Computed values

| Compound | Space group | Case | Theory | Remark | Result |
|---|---|---|---|---|---|
| magnesium zinc oxide MgZnO$_{2}$ | Pmc2$_{1}$ | $\mathrm{N_{O}}$, ordered alloy, 2a site coordinated by 2 Mg and 2 Zn at an average distance of 1.98 Å | r²SCAN | the spin is unsure | number of unpaired spins in charge state +3 2; number of unpaired spins in charge state +1 2; number of unpaired spins in charge state 0 1; number of unpaired spins in charge state -1 0.0; on-site magnetic moment of N in the +3 charge state, integrated over the PAW sphere 0.78 μ_B; on-site magnetic moment of N in the +1 charge state, integrated over the PAW sphere 0.82 μ_B |
| amorphous In-Ga-Zn oxide (In:Ga:Zn = 1:4:1) | - | O atom (neighbours Ga at 1.85 Å (which has 4 O), Ga at 1.92 Å (5 O), Ga at 2.09 Å (5 O); 3.06 Å from the defect) at an O vacancy holding one H (charge +1; as H on metal; the missing O was bonded to 1 In, 1 Ga and 1 Zn; nearest metals Ga at 1.9 Å, In at 2.2 Å, Zn at 2.2 Å, Ga at 3.4 Å and Ga at 3.6 Å) | LAK on r2SCAN geometries | such values missed their lab check; a learned potential made the glass | oxygen-17 quadrupolar coupling C_Q 4.62 MHz; EFG asymmetry parameter η 0.26 |
| (0001) face of beta-Si$_{3}$N$_{4}$ carrying 6.0 NH$_{2}$ and 6.0 NH groups per square nanometer | - | etch step (*N)SiF3 + H2S(g) → *NH + SiF3(SH)(g) (H2S breaking the last Si-N back bond; once the site has reacted with 2 HF; the site also has a dative bond), simulation cell of 1.50 nm² | transition-state theory on rev-vdW-DF2//r2SCAN+rVV10 | r2SCAN+rVV10 missed its lab check on barriers; other bonds change too; the reference surface relaxed to a lower form | decadic logarithm of the barrier-crossing frequency per vacant site in s⁻¹ from the gas at 1 Torr and 25 °C -11.2; decadic logarithm of the barrier-crossing frequency per vacant site in s⁻¹ from the gas at 1 Torr and 250 °C -5.5; decadic logarithm of the barrier-crossing frequency per vacant site in s⁻¹ from the gas at 1 Torr and 600 °C -2.3; log10(k/s⁻¹) for barrier crossing from the adsorbed state at 25 °C -6.1; log10(k/s⁻¹) for barrier crossing from the adsorbed state at 250 °C 1.5; log10(k/s⁻¹) for barrier crossing from the adsorbed state at 600 °C 5.6 |
| aluminium nitride | - | $\mathrm{Ta_{Al}}$, N↑ − N↓ equivalent to 2 μB at q = 0 and 3 μB at q = -1 | HISS | the carrier changes its orbital on the way; such barriers missed their lab check, and real ones can be far lower | activation barrier for capture of an electron at charge 0, Marcus model 0.01 eV |
| hafnon (hafnium(IV) silicate) | - | $\mathrm{Ti_{Hf}}$–$\mathrm{H_{i}}$ center, charge 0, spin 1/2, about C1 symmetry, nucleus: Ti with 8 O at 2.03 to 2.33 Å, part of the defect and with the most spin | r2SCAN on HSE06 geometries | not checked against measurements | C$_{Q}$(⁴⁷Ti) 67.5 MHz |
| amorphous In-Zn-O with In:Zn = 2:1 | - | In atom (with a share of the trapped electrons; neighbours O at 2.14, 2.19, 2.24 and 2.38 Å; nearest metal Zn at 2.84 Å; 1.81 Å from the defect) at an O vacancy holding one H (charge -1; as H on metal; the missing O was bonded to 2 In and 2 Zn; nearest metals Zn at 1.8 Å, In at 1.8 Å, Zn at 2.3 Å, In at 2.3 Å and Zn at 3.3 Å) | HSE06 on r2SCAN geometries | such values missed their lab check, which had only other elements; a learned potential made the glass; the structure isn't a minimum in HSE06; it may ionize in a larger cell; metals trap two of the electrons, and in HSE06 such forms are almost never as stable as charge +1 | ¹¹⁵In NMR quadrupolar coupling parameter C_Q 305 MHz; EFG asymmetry parameter η 0.33 |
| amorphous SiO$_{2}$/monolayer MoS$_{2}$ stack | - | Si atom (bonded to 3 O at 1.65 to 1.66 Å and 1 Si at 2.42 Å; 1.4 Å from the defect's centre; 3.3 Å into the amorphous SiO2 from the interface) at an O vacancy (charge 0; 2.7 Å into the amorphous SiO2 from the interface) in a stack | PBEsol ΔSCF on HSE06+D3(BJ) geometries | atoms' shifts narrowly missed their lab check; one small model of the interface; the frozen core made Si's shifts 12% too large in test molecules | E$_{B}$(Si 2p, with defect) − E$_{B}$(Si 2p, same atom without defect) -0.64 eV; initial-state Si 2p binding energy shift relative to the same atom in the defect-free structure -0.21 eV; Si 2p ΔBE, final-state part (with defect minus without, same atom) -0.43 eV |
| vapor-phase conversion of Al(C$_{2}$H$_{5}$)$_{2}$Cl and Zn(C$_{2}$H$_{5}$)$_{2}$ into Al(C$_{2}$H$_{5}$)$_{3}$ and Zn(C$_{2}$H$_{5}$)Cl by exchange of ligands | - | - | ωB97M-V//ωB97X-D3(BJ) | not checked against measurements; the saddle lies below the separated products | activation enthalpy at 298 K relative to the separated reactants on the singlet surface -11.8 kJ mol⁻¹ |
| slab model of the monoclinic ZrO$_{2}$ (001) surface (P21/c, free-standing, 6 cation layers) | - | bare 2×1 supercell of 54 Å² with 1 Hf substituting for Zr, dopants in the surface cation layer | r2SCAN+rVV10 | this method missed its lab check | segregation energy from the film's middle (negative if favorable) 0.070 eV per Hf |
| gaseous Bi(SH) | - | name: (sulfanyl)bismuth | G0W0@ωB97X-D3(BJ)//ωB97X-D3(BJ) | not checked against measurements | ionization energy of occupied level 7, counted from the highest, degenerate levels grouped 13.8 eV; ionization energy of occupied level 8, counted from the highest, degenerate levels grouped 17.0 eV; ionization energy of occupied level 9, counted from the highest, degenerate levels grouped 18.7 eV; ionization energy of occupied level 10, counted from the highest, degenerate levels grouped 22.3 eV |
| amorphous In-Ga-O with In:Ga = 3:1 | - | In atom (bonded to 7 O; 3.30 Å from the defect) at interstitial H (charge -1; as H on metal; nearest metals In at 1.7 Å, In at 2.0 Å, In at 3.0 Å, In at 3.3 Å and In at 3.4 Å) | r²SCAN | not checked against measurements; a learned potential made the glass; usually not the lowest form at this charge; without the cell's charged background, about 0.2 eV higher per unit of positive charge; with the core hole its sign may differ | In 1s binding energy shift without final-state effects, relative to the In average in the defect-free film -0.10 eV; initial-state ΔBE(In 1s) vs. the same atom without the defect 0.04 eV |
| NiCp2 adsorbed on bare monoclinic HfO2(-111) | - | coverage 0.76 per nm², intact | ωB97M-V//r2SCAN+rVV10 | not checked against measurements | adsorption energy, defined as E(adsorbate/surface) − E(surface) − E(free adsorbate) -1.11 eV |
| scandium aluminum nitride ScAl$_{7}$N$_{8}$ | Cm | $\mathrm{Ar_{i}}$, ordered alloy, elemental reference states for all atomic chemical potentials | rev-vdW-DF2 with HSE06 band edges | a lower state may be missing; not converged with the cell's size; not checked against measurements | ΔH$_{f}$ (E$_{F}$ = E$_{VBM}$ + E$_{g}$/2) 8.73 eV; preferred defect charge q with the electron chemical potential at mid-gap 0.00 e |
| α-quartz silicon(IV) oxide | - | $\mathrm{Hf_{Si}}$–$\mathrm{N_{O}}$ center, charge +1, spin 1, about C1 symmetry, nucleus: O with 1 Si at 1.62 Å and 1 Hf at 1.91 Å, 2.73 Å from the atom with the most spin | PBEsol on HSE06 geometries | - | isotropic ¹⁷O hyperfine constant A$_{iso}$ -5.57 MHz; ¹⁷O anisotropic HFCC A$_{aniso}$ (A∥ = A$_{iso}$ + 2A_aniso) -4.65 MHz; oxygen-17 quadrupole coupling constant (QCC) -2.31 MHz; Voronoi spin population of the atom 0.058 electrons |
| ruthenium monosilicide | Pm$\bar{3}$m | shear plane (123), shear direction [$\bar{1}$$\bar{1}$1], remaining stresses zero | r²SCAN | past the first instability in r2SCAN | normal strain ε$_{n}$ across the shear plane at γ = 17.5% 1.0 %; normal strain ε$_{n}$ across the shear plane at γ = 21% 1.9 %; normal strain ε$_{n}$ across the shear plane at γ = 24.5% 2.7 % |
| clean Si(100)-p(2×2) surface with asymmetric dimers | - | I atom (bonded to Ti) of intact adsorbed TiI4, adsorption density 0.85 nm⁻² | r2SCAN ΔSCF on r2SCAN+rVV10 geometries | not checked against measurements; at best metastable, as a reacted form is lower | initial-state part of the I 3d5/2 shift (relative to I bonded to Ti in gaseous titanium tetraiodide) -0.50 eV |
| Si$_{0.5}$Ge$_{0.5}$(100), with OH on each dimer's Si and H on its Ge, on alternate sides of the row | - | band of the symmetric Si-C stretch of CH3 bonded to Si (mixed with the symmetric Si-O stretch of O bonded to two Si; the lower in wavenumber of 2 such; one mode per cell) at the reacting site after the step O-H* + SiMe3(NMe2) → O-SiMe3* + HNMe2, in-plane cell area of 1.2 nm² | rev-vdW-DF2 | one random arrangement of the alloy; the product may have lower forms | harmonic normal-mode frequency 551 1/cm |
| cristobalite-like GeSe2 | I-42d | interstitial Mn | r2SCAN+rVV10 | a lower state may be missing | on-site magnetic moment of Mn in the -2 charge state, integrated over the PAW sphere 4.24 μ_B; on-site magnetic moment of Mn in the -3 charge state, integrated over the PAW sphere 3.97 μ_B |
| h-boron nitride | - | $\mathrm{Mg_{B}}$–$\mathrm{Va_{N}}$ center, at the measured lattice, charge 0, atom: B with 2 N at 1.42 to 1.46 Å, 1.4 Å from the defect | PBEsol ΔSCF on r2SCAN geometries | such values missed their lab check, which had only other elements | B 1s core-level shift relative to the perfect crystal 0.06 eV |
| the reactant complex of the gas-phase oxidative addition MoI4 + H2O → MoH(OH)I4 | - | triplet | PW6B95-D3(BJ)//ωB97X-D3(BJ) | not checked against measurements | H − H(separated reactants) at 298 K -43.9 kJ mol⁻¹ |
| amorphous phase of In-Ga-Zn-O with 2:1:3 cation stoichiometry | - | O atom (neighbours Zn at 1.94 Å (which has 4 O), Zn at 1.97 Å (4 O), In at 2.08 Å (5 O), Zn at 2.47 Å (5 O); 3.86 Å from the defect) at an O vacancy (charge +2; the missing O was bonded to 1 In and 3 Zn; nearest metals Zn at 1.9 Å, Zn at 2.1 Å, In at 2.5 Å, Zn at 2.6 Å and Zn at 3.1 Å), 1 eV broadening, energies calibrated against the measured ZnO peak | r2SCAN with a full core hole | not checked against measurements; a learned potential made the glass | absolute height of the 1st of 3 peaks in the oxygen K-edge absorption spectrum 0.76 Mb; maximum cross-section σ$_{max}$ of O K-edge absorption peak 2 of 3 0.91 Mb; photoabsorption cross-section σ at the 3rd of 3 O K-edge peaks 0.63 Mb |
| HfF* dissociation into Hf* and F* on the Si-terminated HfSi (210) slab, axes labelled so that b < c < a | - | - | harmonic transition-state theory on optB88-vdW//rev-vdW-DF2 | the same calculation in rev-vdW-DF2 missed its lab check on barriers | log10 of the forward rate constant in s⁻¹ at 200 °C -3.3; log10 of the forward rate constant in s⁻¹ at 300 °C -0.6; log10 of the forward rate constant in s⁻¹ at 400 °C 1.3; log10 of the reverse rate coefficient in s⁻¹ per surface site at 300 °C, for unit coverages of the reacting species 7.9 |
| luzonite Ga$_{3}$AlAs$_{4}$ | - | $\mathrm{Sr_{Al}}$, alloy with an ordered atomic arrangement | r²SCAN | this charge state isn't settled | QTAIM charge of the Sr atom with the defect in the +1 charge state 1.39 e |
| reaction HfH(cyclo[CCHCHCHCH])CpCl* → Hf(cyclo[CCHCHCHCH])CpCl* + H* on Hf/N-terminated HfN(100) | - | - | RPBE//rev-vdW-DF2 | this method puts whole depositions too far uphill | reaction energy with each species adsorbed separately 0.40 eV |
| monolayer-H-covered 4H-SiC(000$\bar{1}$), one H per top-layer C atom | - | etch step (*Si)3CH + O(g) → (*Si)3C• + OH(g) (O• taking H), surface area of 0.98 nm² per cell | r2SCAN+rVV10 | this method missed its lab check on barriers; on the hexagonally stacked one of this polytype's two terraces; semilocal DFT tends to lower or remove radicals' barriers | energy of the transition state relative to the isolated reactants -0.33 eV |
| reaction CH* → C* + H* on Co/Si-terminated CoSi(100) precovered with 15.4 Si per nm² | - | in-plane cell area 1.17 nm² | harmonic transition-state theory on r2SCAN+rVV10//rev-vdW-DF2 | the same calculation in rev-vdW-DF2 missed its lab check on clean surfaces' barriers; the surface itself rearranges; the layer rearranges into a higher form than its reference, and a lower one may exist; the slab's lower magnetic state isn't used | log10 of the reverse rate coefficient in s⁻¹ per surface site at 300 °C, for unit coverages of the reacting species 0.6 |
| Al/Cu-terminated θ-CuAl$_{2}$(101) slab with adsorbed Al(CH$_{3}$) | - | in-plane cell area 1.41 nm² | RPBE//rev-vdW-DF2 | not checked against measurements; lies above a mixture of thinner and denser layers in rev-vdW-DF2 | mean energy of formation per adsorbate from Al(s), CH$_{4}$(g) and H$_{2}$(g) at 2.8 per nm² 0.36 eV |
| otherwise H-terminated Ge(001)-(2×1) | - | reaction I* + H* → HI(g) (recombinative desorption) at the two atoms of one dimer (Ge-I and Sn-H), A = 2.56 nm² per surface cell | transition-state theory on HSE06-D3(BJ)//r2SCAN+rVV10 | r2SCAN+rVV10 missed its lab check on barriers; the products lie above the transition state | log10[k(300 °C)/s⁻¹] -0.6; log10[k(400 °C)/s⁻¹] 1.5; log10[k(500 °C)/s⁻¹] 3.1 |
| Si3Ge (P-4m2) with O on 2.08% of the Si sites (7.5×10²⁰ cm⁻³) | - | ordered alloy, periodic array of neutral dopants, site beside 2 Si and 2 Ge, at the undoped r2SCAN lattice, site symmetry mm2, no spin-orbit coupling | HSE06 on r2SCAN geometries | not checked against measurements | calculated mean energy of the in-gap dopant band (VBM = 0) 0.92 eV; calculated lowest energy of the dopant-induced band in the gap, referenced to the top of the valence band 0.71 eV; calculated in-gap impurity band top (VBM = 0) 1.13 eV; degree of filling of the impurity band in the forbidden gap 0.0 %; O character of the in-gap impurity band 1 %; in-gap IB weight on the NN atoms of O 48 % |
| iridium monosilicide | Pnma | $\mathrm{F_{i}}$, competing low-energy geometry, F–Si coordination number 1, d(F–nearest ideal Si site) = 1.07 Å | r²SCAN | not checked against measurements | energy above the r2SCAN most stable configuration, F neighboured by 1 Si and 1 Ir with host Si shifted from its lattice positions, ZPE not included 0.03 eV |
| amorphous In-Ga-O with In:Ga = 1:5 | - | Ga atom (bonded to 4 O at 1.81 to 1.91 Å), melt-quench model no. 8, without defects | HSE06 on r2SCAN geometries | such values missed their lab check; a learned potential made the glass | C_Q(⁷¹Ga) -16.0 MHz |
| pristine tantalum (110) substrate | - | surface Ta atom (bonded to 10 Ta, and to Cl and Hf of the adsorbate; 0.1 Å below the adsorbate-free surface's top heavy atom; one of 2 alike) beside intact adsorbed HfCl4, adsorption density 0.81 nm⁻² | RPBE ΔSCF on r2SCAN+rVV10 geometries | its lab check passed, but had no case like this; partly dissociated, with a bond stretched by over 18% | E$_{B}$(Ta 4f7/2) (E$_{F}$ = 0, calibrated to one experimental line) 21.69 eV; ΔBE(Ta 4f7/2) vs. the substrate peak 0.12 eV |